Computed values

crystal & symmetry & system & observed & method & result \\
\hline
Sr3Mn2O7 & I4/mmm & - & - & DFT (r2SCAN) & ρ$_{calc}$ 5.59 g/cc; cohesive energy E$_c$ 5.35 eV per atom \\
PrCoB & P4/nmm, no. 129 & - & - & r2SCAN+rVV10 & ρ$_{calc}$ 6.78 g/cc; energy relative to competing phases 7 meV per atom; DOS at E$_F$ 0.57 per eV per atom \\
RhInSb & Aem2, no. 39 & - & - & r2SCAN+rVV10 & ρ$_{calc}$ 9.26 g/cc; cohesive energy E$_c$ 4.18 eV per atom; DOS at E$_F$ 0.343 per eV per atom \\
SrCa$_5$O$_6$ & C2/m, no. 12 & - & - & DFT (r2SCAN) & ρ$_{calc}$ 3.71 g/cc; energy relative to competing phases 19 meV per atom; cohesive energy E$_c$ 5.59 eV per atom \\
tsumoite (bismuth monotelluride) & - & - & density = 8.16 g/cm³ (tsumoite, measured specific gravity) & rev-vdW-DF2 & ρ$_{calc}$ 8.01 g/cc; energy relative to competing phases 4 meV per atom; DOS at E$_F$ 0.03 per eV per atom \\
beta′-MoO3 & P21/c & - & MoO3 (orthorhombic, Pnma): density = 4.71 g/cm³ & r2SCAN+U+rVV10 & ρ$_{calc}$ 4.69 g/cc; energy relative to competing phases -46 meV per atom \\
Ba$_{10}$Bi$_4$O$_3$ & I4/mmm, no. 139 & - & - & r2SCAN+rVV10 & ρ$_{calc}$ 6.50 g/cc; energy relative to competing phases 21 meV per atom; cohesive energy E$_c$ 4.13 eV per atom; DOS at E$_F$ 0.44 per eV per atom \\
GaAl$_{35}$As$_{36}$ & P$\bar{3}$m1, no. 164 & - & - & DFT (r2SCAN) & ρ$_{calc}$ 4.73 g/cc; energy relative to competing phases 324 meV per atom; cohesive energy E$_c$ 3.52 eV per atom; DOS at E$_F$ 0.15 per eV per atom \\
TlScO2 & Pmmn & - & - & rev-vdW-DF2 & ρ$_{calc}$ 7.03 g/cc; energy relative to competing phases 31 meV per atom \\
Ca7Mg4VO12 & P3m1 & - & - & PBE0 & ρ$_{calc}$ 3.61 g/cc; energy relative to competing phases 83 meV per atom \\
VCr$_2$AlB$_4$ & Pmmm, no. 47 & - & - & DFT (r2SCAN) & ρ$_{calc}$ 5.29 g/cc; energy relative to competing phases -26 meV per atom; cohesive energy E$_c$ 5.56 eV per atom; DOS at E$_F$ 0.42 per eV per atom \\
Mn$_3$Al$_2$B$_2$ & Cmmm, no. 65 & - & - & DFT (r2SCAN) & ρ$_{calc}$ 5.21 g/cc; energy relative to competing phases 31 meV per atom; cohesive energy E$_c$ 4.52 eV per atom; DOS at E$_F$ 0.38 per eV per atom \\
NaRhBi & Pnma & - & - & DFT (r2SCAN) & ρ$_{calc}$ 8.34 g/cc; energy relative to competing phases 47 meV per atom; cohesive energy E$_c$ 3.19 eV per atom; DOS at E$_F$ 0.42 per eV per atom \\
InAl2N3 & Cmc21 & - & - & DFT (r2SCAN) & ρ$_{calc}$ 4.92 g/cc; energy relative to competing phases 8 meV per atom; cohesive energy E$_c$ 5.11 eV per atom \\
MoPd$_3$ & R$\bar{3}$m, no. 166 & - & - & r2SCAN+rVV10 & ρ$_{calc}$ 11.65 g/cc; energy relative to competing phases 59 meV per atom; cohesive energy E$_c$ 4.87 eV per atom; DOS at E$_F$ 1.15 per eV per atom \\
VAs & Cmcm & - & VAs (Pnma): density = 6.28 g/cm³ & DFT (r2SCAN) & ρ$_{calc}$ 6.39 g/cc; energy relative to competing phases -90 meV per atom; cohesive energy E$_c$ 4.42 eV per atom; DOS at E$_F$ 0.29 per eV per atom \\
FeRhSb$_6$ & C2/m, no. 12 & - & - & DFT (r2SCAN) & ρ$_{calc}$ 7.46 g/cc; energy relative to competing phases 26 meV per atom; cohesive energy E$_c$ 3.37 eV per atom; DOS at E$_F$ 0.08 per eV per atom \\
BaVN$_2$ & P4/nmm, no. 129 & - & - & DFT (r2SCAN) & ρ$_{calc}$ 5.82 g/cc; energy relative to competing phases 152 meV per atom \\
Sb & Pm-3m & no spin & Sb (R-3m): cohesive energy = 63.2 kcal/mol (enthalpy of atomization); Sb (rhombohedral, R-3m): density = 6.6 g/cm³ & r2SCAN+rVV10 & ρ$_{calc}$ 6.97 g/cc; cohesive energy E$_c$ 2.75 eV per atom; DOS at E$_F$ 0.461 per eV per atom \\
SbTeI & P3m1 & - & SbTeI (orthorhombic): density = 5.96 g/cm³ (X-ray density) & r2SCAN+D4 & ρ$_{calc}$ 5.64 g/cc \\
Zr2TcSi2 & P4/mbm & - & - & DFT (r2SCAN) & ρ$_{calc}$ 6.66 g/cc; energy relative to competing phases 73 meV per atom; cohesive energy E$_c$ 6.28 eV per atom; DOS at E$_F$ 0.55 per eV per atom \\
BaPdGe$_2$ & Cmcm, no. 63 & - & - & r2SCAN+rVV10 & ρ$_{calc}$ 6.97 g/cc; energy relative to competing phases 30 meV per atom; cohesive energy E$_c$ 4.36 eV per atom; DOS at E$_F$ 0.57 per eV per atom \\
SrAu$_2$SnS$_4$ & C222$_1$, no. 20 & - & - & DFT (r2SCAN) & ρ$_{calc}$ 6.13 g/cc; energy relative to competing phases 17 meV per atom; cohesive energy E$_c$ 3.78 eV per atom \\
La27Ir17Ga & P1 & - & - & DFT (r2SCAN) & ρ$_{calc}$ 9.72 g/cc; energy relative to competing phases 21 meV per atom; cohesive energy E$_c$ 5.83 eV per atom; DOS at E$_F$ 0.79 per eV per atom \\
Ba$_3$Rh$_4$Ge$_{16}$ & I4/mmm, no. 139 & - & - & r2SCAN+rVV10 & ρ$_{calc}$ 6.98 g/cc; energy relative to competing phases 24 meV per atom; cohesive energy E$_c$ 4.56 eV per atom; DOS at E$_F$ 0.46 per eV per atom \\
CaPtGa$_5$ & P4/mmm, no. 123 & - & - & DFT (r2SCAN) & ρ$_{calc}$ 7.47 g/cc; energy relative to competing phases 84 meV per atom; cohesive energy E$_c$ 3.63 eV per atom; DOS at E$_F$ 0.28 per eV per atom \\
Cu$_3$SiS$_4$ & Pmn2$_1$, no. 31 & - & - & hybrid DFT (HSE06) & ρ$_{calc}$ 4.03 g/cc \\
CdIn$_4$Sb$_4$Se & R3m, no. 160 & - & - & r2SCAN+rVV10 & ρ$_{calc}$ 5.64 g/cc; energy relative to competing phases 18 meV per atom; cohesive energy E$_c$ 2.87 eV per atom \\
B-Ta2O5 & C2/c & - & Ta2O5 (phase not stated): density = 8.2 g/cm³ (printed as specific gravity); Ta2O5 (rhombic): cohesive energy = 7.1745 eV per atom (0 K) & r2SCAN+rVV10 & ρ$_{calc}$ 8.87 g/cc; energy relative to competing phases -132 meV per atom; cohesive energy E$_c$ 7.55 eV per atom \\
ScAsS & Pnma & - & - & DFT (r2SCAN) & ρ$_{calc}$ 4.62 g/cc; energy relative to competing phases 55 meV per atom; cohesive energy E$_c$ 4.80 eV per atom; DOS at E$_F$ 0.01 per eV per atom \\
Zr$_2$TaC$_3$ & I4/mmm, no. 139 & - & - & DFT-PBEsol & ρ$_{calc}$ 9.17 g/cc; energy relative to competing phases 27 meV per atom; DOS at E$_F$ 0.24 per eV per atom \\
Ba$_2$Nb$_5$O$_9$ & P4/mmm, no. 123 & - & - & r2SCAN+rVV10 & ρ$_{calc}$ 6.91 g/cc; energy relative to competing phases -10 meV per atom; cohesive energy E$_c$ 6.88 eV per atom; DOS at E$_F$ 0.14 per eV per atom \\